Nb2O5 (Pmm2), +4.5% biaxial strain in the (001) plane; DFT (PBE); d_max from O to its first coordination shell 2.104 Å; ε_⊥ (normal to the (001) plane) -2.538 %
GaLiO₄Si (C2/m), P = 12 GPa; DFT (PBEsol); d_max from O to its first coordination shell 1.677 Å; relative change in volume ΔV/V_0 -7.159 %
BaO₆PbSn₂ (Amm2), +0.5% (001) biaxial strain; DFT (PBEsol); d_max from O to its first coordination shell 2.081 Å; ε_⊥ (normal to the (001) plane) -0.338 %
ordered Hf₀.₂₅Ti₀.₇₅O₂ (Immm), +2.25% (001) biaxial strain; DFT (PBEsol); d_max from O to its first coordination shell 2.091 Å; ε_⊥ (normal to the (001) plane) -0.751 %
NbO₄V (Cmmm), +0.75% (001) biaxial strain; DFT (PBEsol) (remark: not the ground state); d_max from O to its first coordination shell 2.010 Å; ε_⊥ (normal to the (001) plane) -0.788 %
disilicon dinitride oxide (Si₂N₂O) (Cmc2₁), +1% uniaxial strain parallel to [001]; DFT (PBE); d_max from O to its first coordination shell 1.639 Å; mean lateral strain ε_lat -0.119 %
SnWO5 (Pmc21), +2% uniaxial strain along [001]; r2SCAN meta-GGA; d_max from O to its first coordination shell 1.975 Å; mean lateral strain ε_lat -0.199 %
hafnium germanate (HfGeO₄) (Cmmm), -3% (001) biaxial strain; DFT-LDA; d_max from O to its first coordination shell 2.025 Å; ε_⊥ (normal to the (001) plane) 2.233 %
IrO₄Ru (P2₁/c), -4.5% (001) biaxial strain; r2SCAN meta-GGA; d_max from O to its first coordination shell 1.996 Å; ε_⊥ (normal to the (001) plane) 4.484 %
ordered Sn₀.₅Si₀.₅O₂ (P2₁/c), -1.2% (001) biaxial strain; r2SCAN meta-GGA; d_max from O to its first coordination shell 2.077 Å; ε_⊥ (normal to the (001) plane) 0.789 %
Sc2GaAlO6 (Cm), +1.2% biaxial strain in the (100) plane; DFT (PBEsol); d_max from O to its first coordination shell 2.181 Å; ε_⊥ (normal to the (100) plane) -1.079 %
NbO₆Pb₂Sc (Amm2), -1.5% (001) biaxial strain; r2SCAN meta-GGA; d_max from O to its first coordination shell 2.401 Å; ε_⊥ (normal to the (001) plane) 1.196 %
Mn₅O₁₂Sb (C2/m), +2.4% (001) biaxial strain; PBE+D3(BJ); d_max from O to its first coordination shell 2.055 Å; ε_⊥ (normal to the (001) plane) -2.169 %
O₂SeSrTi (Pmm2), P = 2.5 GPa; DFT-LDA; d_max from O to its first coordination shell 1.913 Å; relative change in volume ΔV/V_0 -3.552 %
MoO₉W₂ (Cmmm), -4.5% (010) biaxial strain; DFT (PBEsol); d_max from O to its first coordination shell 1.911 Å; ε_⊥ (normal to the (010) plane) 1.526 %
ordered Zr₀.₅Ti₀.₅O₂ (Cm), -0.8% uniaxial strain parallel to [010]; DFT (PBEsol); d_max from O to its first coordination shell 2.291 Å; mean lateral strain ε_lat 0.223 %
ordered Ta₀.₅Nb₀.₅O₂ (Cmmm); DFT (PBEsol); d_max from O to its first coordination shell 2.073 Å
SrAl6HfO12 (C2), -1.5% biaxial strain in the (001) plane; DFT (PBE); d_max from O to its first coordination shell 1.834 Å; ε_⊥ (normal to the (001) plane) 0.351 %
ScNbO4 (Pmn21), -1% uniaxial strain along [001]; DFT (PBEsol); d_max from O to its first coordination shell 2.136 Å; mean lateral strain ε_lat 0.256 %
theta-aluminium oxide (C2/m), P = 10 GPa; DFT (PBEsol); d_max from O to its first coordination shell 1.963 Å; relative change in volume ΔV/V_0 -4.790 %
AlGa₂InO₆ (Cm), P = 12 GPa; DFT (PBE); d_max from O to its first coordination shell 2.273 Å; relative change in volume ΔV/V_0 -11.14 %
O₅TaV (Cmcm), P = 6 GPa; r2SCAN meta-GGA; d_max from O to its first coordination shell 1.955 Å; relative change in volume ΔV/V_0 -7.532 %
BiHf₂KO₆ (Pmm2); DFT (PBEsol); d_max from O to its first coordination shell 2.709 Å
α-cadmium(II) sulfate, -3% uniaxial strain parallel to [001]; DFT (PBE); d_max from O to its first coordination shell 1.502 Å; mean lateral strain ε_lat 0.642 %